Computed values

We ran HSE06 on r²SCAN geometries on an O atom (bonded to 1 In, 1 Ga and 1 Zn; to 2 In, 1 Ga and 1 Zn without the defect; 1.90 Å from the defect) at an O vacancy (charge 0; the missing O was bonded to 1 In, 1 Ga and 2 Zn; nearest metals Zn at 2.1 Å, Ga at 2.2 Å, In at 2.3 Å, Zn at 2.4 Å and Zn at 3.0 Å) in amorphous InGaZnO4 of low density (4.75 g/cm³) (remark: such values missed their lab check; a learned potential made the glass) and found that its C_Q(¹⁷O) is 5.14 MHz. When one Ga atom on free-standing monolayer 1H-TaS2 with one S vacancy in the upper face (where it lands from above) is calculated with rev-vdW-DF2 (remark: the same calculation in r2SCAN+rVV10 missed its lab check), the h above the central plane of the sheet is 3.28 Å. We ran rev-vdW-DF2 on r²SCAN+rVV10 geometries on the reaction Hf-O + HF → Hf-F + H-O of one molecule with one Hf-O bond in HfAl2O5 with an amorphous structure (a single bond of length 2.12 Å selected for low TS energy, target Hf bound to 6 O, departing O bound to 2 Al plus 1 Hf at 100° and 106° from the bond) (remark: the same calculation in r2SCAN+rVV10 missed its lab check on reaction energies; a learned potential made the glass; the search is unsure in glasses with a metal; the molecule falls apart with no barrier; the attacked bond doesn't fully break) and found that its product-state energy with the free molecule plus empty glass as the zero of energy (negative = more stable) is -0.40 eV. We ran DFT-HSE06 on a defect pair of an interstitial H atom and C substituting for O (H_i–C_O) in monoclinic gallium sesquioxide (charge 0, spin 1/2, on the O site with 3 Ga at a mean 1.91 Å, about Cs symmetry, nucleus: O with 3 Ga at 1.84 to 1.94 Å, 3.0 Å from the atom with the most spin, mean of 2 alike) (remark: this charge is never the stable one) and found that its isotropic ¹⁷O HFCC is -7.05 MHz, its b(¹⁷O) in A∥ = a + 2b is -2.70 MHz, its ¹⁷O nuclear quadrupole coupling e²Qq/h is 6.73 MHz, its quadrupolar asymmetry parameter ηQ is 0.06, its Voronoi spin population of the atom is 0.014 electrons and its s-projected spin magnetization within the atom's PAW sphere is 0.001 electrons.